compound & system & method & remark & result \\
\hline
Si(001)-(2×1):Cl at an in-plane strain of +1.5% & reaction SiH4(g) + Cl* → H* + SiH3Cl(g) (exchange with a surface group; the two bonds swap partners) at a surface Si atom, cell cross-section 2.44 nm² parallel to the surface & ωB97M-V//r2SCAN+rVV10 & not checked against measurements & adsorption energy before reaction (negative if bound) -0.15 eV; reaction energy (from the separated reactants to the separated products) -0.01 eV; reaction energy (from the separated reactants to the adsorbed products, before desorption) -0.17 eV; desorption energy of the gaseous product 0.16 eV \\
amorphous mixed oxide of indium, gallium and zinc in the atomic proportions 1:1:2 & Zn atom (neighbours O at 1.93, 1.98, 2.00 and 2.02 Å; nearest metal In at 2.99 Å; 2.81 Å from the defect) at interstitial H (charge +1; as a hydroxyl; nearest metals Zn at 2.6 Å, In at 2.6 Å, In at 2.8 Å, Zn at 2.8 Å and Ga at 3.0 Å) & LAK ΔSCF on r2SCAN geometries & not checked against measurements; a learned potential made the glass; without the cell's charged background, about 0.2 eV higher per unit of positive charge & core-level Zn 2p binding-energy shift (relative to its element's mean in the defect-free film) 0.13 eV \\
amorphous InGaZnO4 of low density (5.53 g/cm³) & O atom (bonded to 2 In and 1 Zn; 3.57 Å from the defect) at interstitial H (charge -1; as a hydroxyl; nearest metals Ga at 2.4 Å, In at 2.6 Å, In at 2.7 Å, Ga at 2.7 Å and Ga at 2.9 Å) & HSE06 on r2SCAN geometries & such values missed their lab check; a learned potential made the glass; metals trap two of the electrons, and in HSE06 such forms are almost never as stable as charge +1 & quadrupole coupling C_Q of ¹⁷O 3.10 MHz \\
θ-CuGa2 & - & HSE06 & not checked against measurements & Fermi surface area summed over both spins 30.4 Å⁻²; mean Fermi velocity 14.5 ×10⁵ m/s; density of states at the Fermi level 0.207 states/(eV atom) \\